Simulation summary

At the DFT-LDA level, infinite-layer SrCuO2 in P4/mmm shows an average DOS within approximately ±0.2 eV of the Fermi level of 0.181 states/eV per atom and an average electron speed at the Fermi level of 6.665 10⁵ m/s.
According to TM, HfPtSe2Te2 in P3m1 has an average DOS within approximately ±0.2 eV of the Fermi level of 0.142 states/eV per atom.
At the WC level, MoN in P63/mmc shows an average DOS within approximately ±0.2 eV of the Fermi level of 0.395 states/eV per atom.
According to AM05, Sc4Ir3 in R-3m (+1% uniaxial strain parallel to [11-20]) has an average DOS within approximately ±0.2 eV of the Fermi level of 0.598 states/eV per atom.
At the r²SCAN+rVV10 level, LaRhPdSbAs in P4/nmm (-4.5% equibiaxial strain in (001)) (remark: doubtful) shows an average DOS within approximately ±0.2 eV of the Fermi level of 0.407 states/eV per atom.
According to r2SCAN meta-GGA, Ti4N in Cmce has an average DOS within approximately ±0.2 eV of the Fermi level of 0.595 states/eV per atom.
According to r2SCAN meta-GGA, V2WSi6 in C222 has an average DOS within approximately ±0.2 eV of the Fermi level of 0.421 states/eV per atom.
According to r2SCAN meta-GGA, Rh5PtNi4 in P3m1 (-1.2% uniaxial strain parallel to [0001]) has an average DOS within approximately ±0.2 eV of the Fermi level of 1.274 states/eV per atom, a spin polarization around the Fermi energy of -16.63 % and a maximum local spin moment of 0.966 μ_B.